crystal  system  theory  remark  saddle-point energy relative to the isolated reactants [eV]  increase in TS energy caused by the inhibitor, relative to the uninhibited surface, each at its best site [eV]
amorphous Al<sub>2</sub>O<sub>3</sub> with 7.2 OH/nm²  reaction O-H* + Mo(NMe2)4 → O-Mo(NMe2)3* + HNMe2 (Mo(NMe2)4 = tetrakis(dimethylamido)molybdenum) at a full inhibitor layer of bis(dimethylamino)dimethylsilane (bound by SiMe2(NMe2)2 + H* → SiC4H12N* + C2H7N; 1.8 per nm²), less one molecule per cell,, slab cell with a surface area of 1.11 nm²  r²SCAN+rVV10  not checked against measurements; an unconfirmed saddle; one patch of a glass that a learned potential made; the slab has a lower form  -0.89  0.25